First-principles data

Q: What does PBEsol+U give for HfTi₂ZrO₈ [P422] (remark: doubtful: the cell and its end members may not have kept one structure)?
A: The energy of mixing from Hf3ZrO8 and Ti3ZrO8 in the P-42m structure is -34.02 meV/atom.